Calculated properties

| Formula | Symmetry | System | Functional | Remark | Result | expt. |
|---|---|---|---|---|---|---|
| Ge3 Pb1 Si2 | #44 | (010) face, 18.4 Å film | DFT (PBEsol) | - | density of states N(E) averaged over approximately EF ± 0.2 eV 0.172 states/eV per atom | - |
| Bi2 Na2 S3 Te1 | #8 | (010) face, 10.4 Å film | PET-MAD-S 1.6 (machine-learned potential) | - | E_surf 0.5 J m-2 | - |
| Li2 Ni1 O8 W2 | #2 | neutral vacancy on the oxygen sublattice (V_O) (next to 2 Li, 1 Ni and 1 W), 26-atom cell | DFT (PBE) | - | mean outward displacement of first-shell atoms from the defect site 0.128 angstrom; maximum host-atom displacement 0.278 angstrom | - |
| As1 In1 | - | (110) film, about 11 Å thick, with N for the outermost As | DFT (PBEsol) | - | electron work function 4.6 eV | - |
| O3 S1 Sr1 | #11 | (010) face, 7.9 Å film | DFT (PBEsol) | - | average nearest-neighbor distance 1.732 angstrom; separation of the film's two opposite outermost atomic planes 7.459 angstrom; shortest interatomic distance 1.518 angstrom | - |
| MnP-type NiSi | #62 | (100) face, 10.4 Å film | revPBE | - | electron work function 4.7 eV | NiSi (Pnma): work function 4.82 eV |
| Hf1 N2 W1 | #143 | neutral vacancy on the hafnium sublattice (V_Hf) (3-fold site), 36-atom cell | DFT-LDA | - | density of states N(E) averaged over approximately EF ± 0.4 eV 0.244 states/eV per atom | - |
| Ir1 O4 Ti1 | #65 | (010) face, 12.9 Å film | PBEsol+U | - | electron work function 5.8 eV | - |
| Nb | - | (110) face, 6.9 Å film | DFT-LDA | - | E_surf 2.4 J m-2 | Nb (Im-3m): mean surface energy 2.1 J/m² (high temperature, near melting point) |
| CrB4 | Pnnm | S substituting for B (4-fold site), 12.5% S | r2SCAN meta-GGA | - | density of states N(E) averaged over approximately EF ± 0.4 eV 0.292 states/eV per atom | - |
| WMoSi4 | C2/m | (100) surface, 7.9 Å film | SevenNet-0 (machine-learned potential) | - | E_surf 1.2 J m-2 | - |
| 8H-ZnS | #186 | selenium dopant on a sulfur site (Se_S) (site 2 of 4), 1 in 24 | HSE06@PBE | - | computed maximum gap around the Fermi energy 3.085 eV; computed ε(lowest unoccupied) − ε(highest occupied) 3.085 eV | undoped ZnS (8H, P63mc): band gap 3.83 eV |
| In2Ga2SSe3 | P3m1 | Zn substituting for Ga (site 2 of 2), 1 in 8 | DFT-LDA | doubtful: the moment doesn't fit the electron count, so bands are partly filled on this k-mesh | total magnetization of the cell 0.513 Bohr magnetons; maximum spin magnetic moment on a single atom 0.052 Bohr magnetons | - |
| Hf1 O12 Sr4 Ti2 Zr1 | #139 | - | vdW-DF-C09 | doubtful: it includes the strain energy of another functional's geometry | ΔHf -3.6 eV/atom | - |
| Al1 Ga1 Sc1 Ta1 | - | (110) film, about 7 Å thick (on the ordered crystal's own axes) | DFT (PBEsol) | - | electron work function 4.1 eV | - |
| Al1 N3 Sc2 | #15 | - | vdW-DF-cx | - | computed min. direct gap 1.527 eV | - |